Q: What does r2SCAN+rVV10 give for antipolar orthorhombic (Pbca) Hf0.5Zr0.5O2 with Ga on 12.5% of the cation sites and compensating vacancies on 3.12% of the O sites (clamped to the polar phase's (111) plane at +2% biaxial strain, in its own lowest orientation, one quasi-random Hf14Zr14Ga4O62 cell)?
A: The effective CN of O is 3.3 and the mean bond length around O is 2.124 Å.

Q: What does r2SCAN+rVV10 give for B3-type ZnO with cation-site occupancies of 4.17% Na and 4.17% Y (0 GPa, Zn44Na2Y2O48 quasirandom supercell, single configuration)?
A: The effective CN of O is 3.9 and the mean bond length around O is 1.977 Å.

Task: estimate the r2SCAN+rVV10 result for antipolar orthorhombic Pbca Hf0.5Zr0.5O2 with a beryllium cation fraction of 3.12% and a compensating oxygen-vacancy concentration of 1.56% of O sites (εxx = εyy = 0% referred to the polar phase's (001) plane, this phase's own lowest-energy orientation, one SQS realization, Zr16Hf15BeO63).
Answer: effective CN of O 3.3 and mean bond length around O 2.105 Å

Q: What does r2SCAN+rVV10 give for antipolar orthorhombic (Pbca) Hf0.5Zr0.5O2 with Sr on 3.12% of the cation sites and compensating vacancies on 1.56% of the O sites (clamped to the polar phase's (111) plane at +1% biaxial strain, in its own lowest orientation, one quasi-random Zr16Hf15SrO63 cell)?
A: The effective CN of O is 3.4 and the mean bond length around O is 2.145 Å.

Q: What does r2SCAN+rVV10 give for antipolar orthorhombic (Pbca) HfO2 with Y on 6.25% of the cation sites, Gd on 6.25% of the cation sites and compensating vacancies on 3.12% of the O sites (stress-free, one quasi-random Hf28Y2Gd2O62 cell)?
A: The effective CN of O is 3.3 and the mean bond length around O is 2.137 Å.

Q: What does r2SCAN+rVV10 give for monoclinic HfO2, space group P21/c, with La on 9.38% and V on 9.38% of cation sites (0 GPa, Hf26La3V3O64 quasirandom supercell, single configuration)?
A: The effective CN of O is 3.0 and the mean bond length around O is 2.079 Å.

Task: estimate the r2SCAN+rVV10 result for antipolar orthorhombic Pbca Hf0.5Zr0.5O2 with a gadolinium cation fraction of 6.25% and a compensating oxygen-vacancy concentration of 1.56% of O sites (εxx = εyy = +2% referred to the polar phase's (001) plane, this phase's own lowest-energy orientation, one SQS realization, Hf15Zr15Gd2O63).
Answer: effective CN of O 3.4 and mean bond length around O 2.155 Å

Q: What does r2SCAN+rVV10 give for monoclinic ZrO2, space group P21/c, with Ca on 6.25% and Mo on 6.25% of cation sites (0 GPa, Zr28Ca2Mo2O64 quasirandom supercell, single configuration)?
A: The effective CN of O is 3.3 and the mean bond length around O is 2.126 Å.

Task: estimate the r2SCAN+rVV10 result for La-doped antipolar o-Hf0.5Zr0.5O2 (Pbca), La on 6.25% of cation sites, 1.56% compensating and 1.56% uncompensated V_O as fractions of O sites (0 GPa, Hf15Zr15La2O62 quasirandom supercell, single configuration).
Answer: effective CN of O 3.4 and mean bond length around O 2.143 Å

Task: estimate the r2SCAN+rVV10 result for HfO2 in the orthorhombic Pbcn structure with 3.12% Ca and 6.25% Nb substitution on the cation sublattice (0 GPa, Hf29Nb2CaO64 quasirandom supercell, single configuration).
Answer: effective CN of O 2.9 and mean bond length around O 2.074 Å

Task: estimate the r2SCAN+rVV10 result for silicon-doped wurtzite Zn0.67Mg0.33O (4.17% of the cation sites) with 4.17% compensating cation vacancies (0 GPa, Zn28Mg16Si2O48 quasirandom supercell, single configuration).
Answer: effective CN of O 3.6 and mean bond length around O 1.924 Å

Q: What does r2SCAN+rVV10 give for Al/W-codoped ZrO2 in the antipolar Pbca phase, 6.25 cation% Al and 3.12 cation% W (0 GPa, Zr29Al2WO64 quasirandom supercell, single configuration)?
A: The effective CN of O is 3.3 and the mean bond length around O is 2.121 Å.

Q: What does r2SCAN+rVV10 give for monoclinic (P21/c) HfO2 with Al on 3.12% of the cation sites, Y on 3.12% of the cation sites and compensating vacancies on 1.56% of the O sites (stress-free, one quasi-random Hf30AlYO63 cell)?
A: The effective CN of O is 3.4 and the mean bond length around O is 2.118 Å.

Q: What does r2SCAN+rVV10 give for wurtzite ZnO with 16.7% Na and 16.7% Y on the cation sublattice (0 GPa, Zn32Na8Y8O48 quasirandom supercell, single configuration)?
A: The effective CN of O is 3.7 and the mean bond length around O is 2.027 Å.